Calculated properties

Formula & Symmetry & System & Method & Remark & Result \\
\hline
monoclinic (P21/c) ZrO2 with Al on 6.25% of the cation sites and Ta on 6.25% of the cation sites & - & clamped to the polar phase's (001) plane at -2% biaxial strain, in its own lowest orientation, one quasi-random Zr28Al2Ta2O64 cell & r2SCAN+rVV10 & not checked against measurements & shortest lattice parameter of the pseudocubic cell 4.919 angstrom; middle pseudocubic lattice parameter 5.167 angstrom; largest pseudocubic lattice parameter 5.340 angstrom \\
layered hexagonal (held flat) Al0.75Sc0.25N with Y on 8.33% of the cation sites & - & clamped to the wurtzite phase's (0001) plane at +2% biaxial strain, one quasi-random Al32Sc12Y4N48 cell & HSE06 on r2SCAN+rVV10 geometries & this method missed its lab check & theoretical energy band gap (counting any defect levels) 2.59 eV \\
Mo(110), with half a layer of O in threefold hollows (2×1) & - & C atom (in C6H16NSi; bonded to 3 H and C; one of 4 alike) of reacted SiH3(NiPr2) (split into C6H16NSi (on O) and H (on Mo)), coverage 0.89 per nm² & r2SCAN ΔSCF on r2SCAN+rVV10 geometries & not checked against measurements; other products may be lower & initial-state component of the C 1s binding-energy shift with respect to C bonded to 3 H and another C in the free SiH$_{3}$(NiPr$_{2}$) molecule (vacuum-referenced by adding the adsorbate-free surface's work function) 0.95 eV \\
amorphous HfO2 with 6.7 OH per nm² & - & reaction O-H* + HfI4 → O-HfI3* + HI at a full inhibitor layer of trimethoxy(propyl)silane (bound by Si(nPr)(OMe)3 + H* → SiC5H13O2* + CH4O; 2.5 per nm²), 1.19 nm² cell & rev-vdW-DF2//r2SCAN+rVV10 & not checked against measurements; an unconfirmed saddle; one patch of a glass that a learned potential made & apparent activation energy relative to the separated reactants 0.73 eV; activation barrier relative to the adsorbed state 1.22 eV; change in transition-state energy due to the inhibitor (inhibited − uninhibited, most favorable site on each) 2.46 eV \\
amorphous In-Ga-Zn oxide (In:Ga:Zn = 1:3:2) & - & O vacancy (charge +1; the missing O was bonded to 2 Ga and 2 Zn; nearest metals Zn at 1.6 Å, Ga at 1.8 Å, Ga at 2.3 Å, Zn at 2.4 Å and Ga at 3.4 Å) & HSE06 on r2SCAN geometries & not checked against measurements; a learned potential made the glass; this form is never the stable one in HSE06 & root-mean-square width of the entire electron spin resonance spectrum arising from indium, gallium and hydrogen hyperfine interactions 91.1 mT; overall ESR hyperfine broadening from In, Ga and H nuclei (standard deviation σ, single dominant nucleus excluded) 6.3 mT; normalized participation ratio of the spin density (~170-atom cell) 0.037 \\
zinc blende GaN with Zn on 6.25% of the cation sites and Mo on 2.08% of the cation sites & - & stress-free, one quasi-random Ga44Zn3MoN48 cell & DFT (r2SCAN) & not checked against measurements & cell length a 4.512 angstrom \\
gallium zinc oxide (amorphous, 1 Ga per 2 Zn) & - & O atom (neighbours Ga at 1.78 Å (which has 3 O), Zn at 1.93 Å (4 O), Zn at 1.99 Å (4 O); 2.95 Å from the defect) at an O vacancy (charge +1; the missing O was bonded to 2 Ga and 1 Zn; nearest metals Ga at 1.7 Å, Ga at 1.7 Å, Zn at 2.2 Å, Zn at 2.7 Å and Zn at 3.6 Å) & LAK on r2SCAN geometries & a learned potential made the glass; this form is never the stable one in HSE06 & l = 0 component of the spin population in the atom's PAW augmentation sphere 0.003 electrons; p-projected spin density integrated over the atomic PAW sphere 0.061 electrons \\
HCl-mediated Si–O bond scission in the SiO$_{2}$ model cluster Si(OH)$_{2}$F-OSi(OH)$_{3}$ in water & - & 3 further explicit waters, etchant at 1 mol/L, its parts already together, associative path & PBE0-D3(BJ)/SMD//B3LYP-D4 & this method missed its lab check; in ωB97M-V/SMD it lies below a neighboring minimum, so is no barrier from that side & first transition-state free energy with respect to infinitely separated reactants (silicon–chlorine bond formation and hydrogen transfer, 25 °C) 73.6 kJ/mol \\
Hf(NMe2)4 adsorbed on a free sheet of graphene & - & coverage 0.77 per nm², intact & r2SCAN+rVV10 & - & slab deformation energy 0.00 eV; deformation energy of the adsorbate 0.08 eV; interaction term of the adsorption energy, with adsorbate and surface in their deformed geometries -0.75 eV; non-local van der Waals contribution to the adsorption energy -0.53 eV \\
HMe-amd adsorbed on Si-terminated CoSi2(111) & - & HMe-amd: N,N'-dimethylacetamidine & r2SCAN+rVV10//rev-vdW-DF2 & the same calculation in rev-vdW-DF2 missed its lab check on binding energies & ΔG$_{ads}$ (harmonic approximation, 200 °C, 10 Pa) -0.34 eV; ΔG$_{ads}$ (harmonic approximation, 300 °C, 10 Pa) -0.06 eV; ΔG$_{ads}$ (harmonic approximation, 400 °C, 10 Pa) 0.21 eV \\
low-density a-InGaZnO$_{4}$ model with ρ = 5.53 g·cm⁻³ & - & Zn atom (bonded to 4 O; 2.14 Å from the defect) at an O vacancy (charge +2; the missing O was bonded to 2 Ga and 2 Zn; nearest metals Zn at 2.1 Å, Ga at 2.3 Å, Ga at 2.4 Å, Zn at 2.4 Å and Ga at 2.9 Å) & LAK on r2SCAN geometries & such values missed their lab check; a learned potential made the glass & ⁶⁷Zn quadrupolar coupling constant C_Q -17.5 MHz \\
isolated system of one neutral fluorine atom and one neutral sulfur atom & - & lowest electronic state found, relative to the separate atoms & scalar-relativistic CCSD(T) & not checked against measurements & potential energy of interaction with the atoms 1.4 Å apart -2.634 eV \\
Hf(NEtMe)4 adsorbed on Si(100)-(2×1), with one Cl on each dimer atom & - & coverage 0.42 per nm², intact & RPBE-D3//r2SCAN+rVV10 & not checked against measurements; the gap nearly closes, so it's sensitive to the cell and method & electronic adsorption energy ΔE$_{ads}$, exothermic negative -0.60 eV \\
the gas-phase ion-pair formation e⁻ + PdOBr → PdO⁺ + Br⁻ + e⁻ & - & - & r2SCAN-D4//ωB97X-D3(BJ) & not checked against measurements & thermochemical threshold E$_{th}$(0 K) 8.47 eV \\
Al/V co-doped tetragonal HfO$_{2}$ (P42/nmc) with 3.12% Al and 3.12% V on the cation sites & - & stress-free, one quasi-random Hf30AlVO64 cell & r2SCAN+rVV10 & the tetragonal cell is distorted, and is tetragonal only on average & average dynamical charge of Al, Born (transverse) 3.33 e; average dynamical charge of Hf, Born (transverse) 5.26 e; average dynamical charge of V, Born (transverse) 4.96 e; average dynamical charge of O, Born (transverse) -2.59 e \\
Zr & P6$_{3}$/mmc & 1/3[$\bar{1}$$\bar{1}$23](11$\bar{2}$2) slip & PBEsol on r2SCAN geometries & not checked against measurements & unstable SFE with both in-plane and out-of-plane relaxation 739 mJ/m² \\
gas-phase reaction BaH2 → BaH + H & - & - & a collision-limit estimate on ωB97M(2)//PBE0-D3(BJ) & not checked against measurements & upper-limit estimate of log10(k$_{∞}$ / s⁻¹) at T = 200 °C -10.1; upper-limit estimate of log10(k$_{∞}$ / s⁻¹) at T = 300 °C -5.6; upper-limit estimate of log10(k$_{∞}$ / s⁻¹) at T = 400 °C -2.5 \\
ZnF$_{2}$ (bulk) & P42/mnm & etch reaction ZnF2(s) + 2 pyridine(g) → ZnF2(py)2(g) (py = pyridine) & r2SCAN+rVV10 & - & net reaction energy per atom removed 0.66 eV \\
MoSe$_{2}$ (3 ML, layer sequence AbA BcB AbA) & - & sites lettered from the bottom, anions in capitals, in an applied vertical field D/ε0, positive upward, atoms held fixed & rev-vdW-DF2 & not checked against measurements & α$_{⊥}$/(ε_0A) (electronic polarizability normalized by area A, slope of potential step vs. field) 17.06 angstrom \\
transition state in the aqueous oxidation of the Si-B bond of Si(OH)3-BH3⁻ (a cluster model of boron-doped silicon) by peracetic acid & - & 3 further explicit waters, etchant at 1 mol/L, one-step oxidation; at this point: Si-O forms, B-O forms, Si-B breaks and O-O breaks & B3LYP-D4/C-PCM & - & internuclear distance of the scissile Si–B bond to the leaving group 2.038 angstrom; magnitude of the unstable-mode frequency 579 1/cm; length of the forming Si–O bond 2.357 angstrom; entering group–reaction centre–leaving group angle 71 deg \\
cluster of 6 Ir atoms on a MoS$_{2}$ monolayer & - & lowest form found, unreacted with the surface & HSE06+D3(BJ)//r2SCAN+rVV10 & the same calculation in r2SCAN+rVV10 missed its lab check; the program warned about an electronic state & energy released per atom when isolated adatoms aggregate into the cluster (positive if exothermic) 1.36 eV; E$_{b}$/n relative to isolated gas-phase atoms (positive = bound) 4.44 eV \\
gas-phase DEA reaction PH(CF$_{3}$) + e⁻ → P(CF$_{3}$)⁻ + H & - & - & PBE0-D3(BJ)//ωB97X-D3(BJ) & not checked against measurements & thermochemical threshold E$_{th}$(0 K) 1.44 eV \\
(2×1) phase of H-capped Si(001) & - & reaction SnCl2(g) + H* → SnHCl2* (insertion in a surface bond) at a surface Ge atom next to Ge, 2.36 nm² cell & RPBE//r2SCAN+rVV10 & not checked against measurements & initial-state adsorption energy ΔE$_{ads}$ (negative if energetically favourable) 0.30 eV; relative energy of the product (non-interacting reactants taken as zero) 0.10 eV \\
a-InGaZnO (In:Ga:Zn = 2:2:1) & - & O atom (bonded to 1 In and 2 Ga; 3.39 Å from the defect) at interstitial H (charge -1; as a hydroxyl; nearest metals Zn at 2.5 Å, Ga at 2.5 Å, In at 2.8 Å, Zn at 2.8 Å and In at 3.0 Å) & LAK on r2SCAN geometries & such values missed their lab check; a learned potential made the glass; metals trap two of the electrons, and in HSE06 such forms are almost never as stable as charge +1 & ¹⁷O QCC (C_Q) 6.03 MHz \\